- CaO [Fm-3m, cubic], under uniaxial tension along [110], all other stress components relaxed: r2SCAN (remark: not checked against measurements; approximate; only a few wavevectors were tested) Cauchy stress at the first lattice instability (soft-phonon type) 20.4 GPa, engineering strain at which the crystal first becomes unstable in tension 15.1 %